When an O atom (bonded to H and C, and to Hf of the surface; donating an H bond to O) of intact adsorbed iPrOH on HfO2(-111) (monoclinic, hydroxylated, 2.3 terminal OH + 2.3 bridging OH + 2.3 H2O per nm²) (adsorbate coverage of 0.76 per nm²) is calculated with PBEsol ΔSCF on r²SCAN+rVV10 geometries (remark: its lab check passed, but had no case like this), the O 1s binding energy (referenced to the vacuum level of the adsorbate-free surface, calibrated to one measured line) is 538.02 eV and the O 1s core-level shift with respect to the substrate line is 3.13 eV.

We ran r²SCAN ΔSCF on r²SCAN+rVV10 geometries on an O atom (bonded to H and C, and to Cu of the surface) of intact adsorbed tBuOH on bare Cu(111) (coverage 1.14 per nm²) (remark: its lab check passed, but had no case like this) and found that its O 1s BE (vs. EF, one-point calibration to experiment) is 532.69 eV.

We ran PBEsol ΔSCF on r²SCAN+rVV10 geometries on an O atom (in C2H7O3Ti; bonded to H and Ti; accepting an H bond from O, donating an H bond to O) of the adsorbed product of the step O-Ti(OMe)3* + H2O → O-Ti(OH)(OMe)2* + MeOH (earlier: Ti(OMe)4 monomer binds at O-H and loses OMe as MeOH) on hydroxylated anatase TiO2(001) surface (4.7 terminal OH/nm²) (adsorbate coverage of 0.78 per nm²) (remark: its lab check passed, but had no case like this; the real surface's full reconstruction is left out; the product may have lower forms) and found that its O 1s binding energy (referenced to the vacuum level of the adsorbate-free surface, calibrated to one measured line) is 536.70 eV and its O 1s core-level shift with respect to the substrate line is 1.01 eV.

We ran PBEsol ΔSCF on r²SCAN+rVV10 geometries on a surface O atom (bonded to 2 La, and to Si of the adsorbate; 0.1 Å above the adsorbate-free surface's top heavy atom) beside reacted SiCl4 (split into Cl3Si (on O) and Cl (on La)) on hydroxyl-terminated hexagonal La2O3(0001) with a surface OH density of 10.0 nm⁻² (adsorbate coverage of 0.83 per nm²) (remark: its lab check passed, but had no case like this; one of several forms of this termination; the surface is metastable, as it has a lower form; other products may be lower; a little less sure, as it converged slowly) and found that its O 1s binding energy (referenced to the vacuum level of the adsorbate-free surface, calibrated to one measured line) is 534.35 eV.

When a surface O atom (bonded to Si, and to Ge of the adsorbate; 0.1 Å above the adsorbate-free surface's top heavy atom) beside the adsorbed product of the step O-Ge(OMe)3* + Sb(SiMe3)3 → O-Ge(OMe)2(Sb(SiMe3)2)* + SiMe3(OMe) (earlier: Ge(OMe)4 binds at O-H and loses OMe as MeOH) on low-cristobalite SiO2 (101) facet terminated by single silanols at 4.9/nm² (adsorbate coverage of 0.61 per nm²) is calculated with HSE06 ΔSCF on r²SCAN+rVV10 geometries (remark: its lab check passed, but had no case like this; the product may have lower forms; less sure, as electrons probably drifted into a level that the hole pulls down), the O 1s binding energy (referenced to the vacuum level of the adsorbate-free surface, calibrated to one measured line) is 537.20 eV and the O 1s core-level shift with respect to the substrate line is -0.75 eV.

We ran r²SCAN ΔSCF on r²SCAN+rVV10 geometries on a surface O atom (bonded to H and Zn, and to In of the adsorbate; donating an H bond to O; 0.6 Å above the adsorbate-free surface's top heavy atom) beside the adsorbed product of the step O-InEt2* + H2O → O-InEt(OH)* + C2H6 (earlier: InEt3 binds at O-H and loses Et as C2H6) on hydroxylated wurtzite ZnO(0001) with a bridging OH density of 5.6 × 10¹⁴ cm⁻² (adsorbate coverage of 0.92 per nm²) (remark: its lab check passed, but had no case like this; the slab has an unscreened polarization field; the slab's own field lowers the top's lines by roughly 0.2 eV against the substrate's; the product may have lower forms) and found that its O 1s binding energy (referenced to the vacuum level of the adsorbate-free surface, calibrated to one measured line) is 534.50 eV, its O 1s core-level shift with respect to the substrate line is 1.23 eV and its O 1s core-level shift excluding final-state screening, relative to the same line of the substrate is 0.23 eV.

We ran PBEsol ΔSCF on r²SCAN+rVV10 geometries on a surface O atom (bonded to 3 Zr, and to Ta of the adsorbate; 0.8 Å below the adsorbate-free surface's top heavy atom) beside the adsorbed product of the step O-H* + TaCl5 → O-TaCl4* + HCl on hydroxylated monoclinic ZrO2(-111), with 4.5 bridging OH per nm² (coverage 0.75 per nm²) (remark: its lab check passed, but had no case like this; the product may have lower forms) and found that its O 1s binding energy (referenced to the vacuum level of the adsorbate-free surface, calibrated to one measured line) is 535.15 eV and its O 1s core-level shift with respect to the substrate line is 0.32 eV.

When a surface O atom (bonded to Ge, and to Si of the adsorbate; 0.1 Å above the adsorbate-free surface's top heavy atom) beside the adsorbed product of the step O-H* + SiH(NMe2)3 → O-SiH(NMe2)2* + HNMe2 on Ge(100)-(2×1) with one OH and one H coadsorbed on each dimer in a non-alternating arrangement along the row (adsorbate coverage of 0.78 per nm²) is calculated with PBEsol ΔSCF on r²SCAN+rVV10 geometries (remark: its lab check passed, but had no case like this; the product may have lower forms), the O 1s binding energy (referenced to the vacuum level of the adsorbate-free surface, calibrated to one measured line) is 535.50 eV.